Simulation summary

At the mBEEF level, barium iron tantalate in P4/mmm (fixed Sr2FeTaO6 cell) (remark: doubtful: the k-mesh, or the interpolation on it, may be too coarse) shows a maximum local spin moment of 3.988 μ_B.

According to CHGNet 0.3.0 (machine-learned potential), Ni4AuIn in C2/m has an atomic volume of 14 Å³ per atom.

At the rev-vdW-DF2 level, Sn3S2Se4 in P-3m1 (P-3m1 order with 17% unlike pairs) shows an atomic volume of 25 Å³ per atom.

At the HISS level, Sr2AsBr in R-3m (on the lattice of Sr2AsCl) shows a bulk modulus B0 of 38 GPa.

At the PET-OMat-S (machine-learned potential) level, Pd2AgSn in P4/mmm (remark: without LO-TO splitting) shows a top zone-centre optical mode of 171 1/cm.

According to OFR2, Hf3SSe2Te3 in P3m1 (+1.6% biaxial strain in the (0001) plane, other dimensions held) has a density of states within about 0.2 eV of the Fermi energy of 0.173 states/eV per atom.

According to DD-r2SCANH, LaCuF4 in P4/mmm has a computed band gap of 4.9 eV.

At the HSE06 level, triuranium silicide in I4/mmm (initialized in the C2/m phase) shows a density of states within about 0.2 eV of the Fermi energy of 1.109 states/eV per atom and an energy relative to the Fmmm phase of 0.000 meV per atom.

At the PBEsol level, MnNi5 in Imm2 (fixed MnPd5 cell) shows a magnetic moment per atom of 0.4 μ_B/atom.

At the PBEsol level, KInPo in P2_1/m shows a cell parameter a of 4.515 Å, a cell parameter along the b axis of 5.386 Å, a lattice constant c of 9.714 Å, a theoretical density of 5.244 g/cm3, a mean nearest-neighbour (NN) spacing of 3.171 Å and a conventional unit cell angle β of 103.4 degrees.

At the PET-OMat-S (machine-learned potential) level, CoPt2Ni3 in Pmmm (P = 4 GPa) shows an atomic volume of 12 Å³ per atom.

According to r2SCAN, calcium metagermanate wollastonite (biaxially strained by +2.4% in the (001) plane) has a longest Ge–X distance (X = first-shell neighbor) of 1.809 Å and a lattice strain Δd/d0 of the (001) planes of -1.820 %.

At the HSE06 level, Y5LiIn4 in P4/mmm (P = 4 GPa) shows a density of states within about 0.2 eV of the Fermi energy of 0.368 states/eV per atom.

According to LDA, Ba2TaO4 in I4/mmm (+1.6% uniaxial strain parallel to [001]) has a computed band gap of 0.0 eV.

At the SevenNet-0 (machine-learned potential) level, La6Co2Pt in P-31m (remark: doubtful: it relaxed to a cell whose proportions differ from the given one's by over 8%) shows a single-crystal elastic constant C11 of 36.13 GPa, a single-crystal elastic constant C12 of 35.75 GPa, a single-crystal elastic constant C13 of 27.18 GPa, a single-crystal elastic constant C33 of 43.69 GPa and a single-crystal elastic constant C44 of 5.57 GPa.

According to HSE06, bismuth monotelluride in Fm-3m has a Fermi velocity averaged over the Fermi surface of 12.27 10⁵ m/s.

At the rSCAN level, zirconium digermanide in P6/mmm shows a computed band gap of 0.0 eV. In experiments on ZrGe2 (oC12 (ZrSi2), Cmcm), the band gap is 0 eV (a metal, no gap).

According to r2SCAN, trigonal barium disilicide in P-3m1 (-1% uniaxial strain parallel to [1-100]) has a cell parameter a of 4.026 Å, a lattice constant c of 5.387 Å, a theoretical density of 4.219 g/cm3, a mean nearest-neighbour (NN) spacing of 2.719 Å, a shortest Si–neighbor distance in the first coordination shell of 2.424 Å and a longest Si–X distance (X = first-shell neighbor) of 2.436 Å. In experiments on BaSi2 (high-pressure form, EuGe2 type, P-3m1), a = 4.047, c = 5.33 Å (X-ray diffraction) and the density is 4.26 g/cm³.

According to PBEsol, Ni2PdCuIn8 in P422 (remark: without LO-TO splitting) has a top zone-centre optical mode of 206 1/cm.

According to PBEsol, Ba3SrFe2Se9 in P3m1 (at 1.5 GPa) (remark: not the ground state) has a computed band gap of 0.0 eV.

According to HSE06+D3(BJ), octafluoronaphthalene (C10F8) (+2.4% [010] uniaxial strain, lateral dimensions fixed) (remark: doubtful) has a hole effective mass mh* harmonically averaged over directions of 8.604 m_0.

According to r2SCAN, Sr3MoS6 in P2_1/c has an avg. 1NN shell distance (S site) of 2.403 Å.

At the r2SCAN+SOC level, Ca5Tl4Sn in P4/mmm (remark: doubtful: it includes the strain energy of another functional's geometry) shows a formation enthalpy of -0.6 eV per atom.

At the rSCAN level, titanium phosphide in Fm-3m shows a density of states within about 0.2 eV of the Fermi energy of 0.637 states/eV per atom and a Fermi velocity averaged over the Fermi surface of 5.393 10⁵ m/s.